DFT results

| crystal | space group | theory | result | experiment |
|---|---|---|---|---|
| SrNb2S4 | Pbcm | r2SCAN | electron DOS mass mde 1.7 m_0; NC (300 K) 5.5e+19 cm⁻³; energy offset of the second conduction band from the first 0.00 eV; effective mass of a hole (m*h) 0.60 m_0; hole DOS effective mass 0.61 m_0; valence band effective density of states Nv at 300 K 1.2e+19 cm⁻³ | - |
| La6P2Se3Sn | No. 12 | r2SCAN+rVV10 | maximum ρλ over the transport axes 32.2 ×10⁻¹⁶ Ω m² | - |
| BaAu3Ga2 | Cmcm | r2SCAN | ε1 at 633 nm -3.4; ε″(633 nm) 20 | - |
| 10H-ZnS | P63mc | r2SCAN | electron DOS mass mde 0.20 m_0; NC (300 K) 2.2e+18 cm⁻³; energy offset of the second conduction band from the first 0.22 eV; effective mass of a hole (m*h) 1.2 m_0; hole DOS effective mass 1.9 m_0; valence band effective density of states Nv at 300 K 6.7e+19 cm⁻³ | ZnS (phase not stated): hole mass 0.59 m_e |
| F6RuY | No. 12 | r2SCAN shifted to the HSE06 gap | calculated absorption onset energy minus bandgap 0.17 eV; direct optical absorption onset E_onset at 10 μm⁻¹ 7.18 eV; 589 nm absorption coefficient due to k-conserving transitions 0.00 per μm; maximum theoretical PV efficiency for a 0.5-micrometer-thick absorber (direct absorption only) 2.2 % | - |
| CrCuO12V4 | No. 5 | r2SCAN+U | first-order pressure coefficient of the electronic gap -14.1 meV/GPa; calculated derivative of the band gap with respect to ln V 1.03 eV; calculated V(∂Eg^dir/∂V) 0.34 eV; d(log moment)/d(log volume) -0.13; hydrostatic bulk modulus 73.4 GPa | - |
| NbPb2S6Tl3 | No. 12 | r2SCAN+rVV10 | calculated bandgap 0.8 eV | - |
| GeHgO5Sn | No. 15 | r2SCAN | calculated smallest direct gap 1.91 eV; calculated Eg (with SOC) 1.64 eV | - |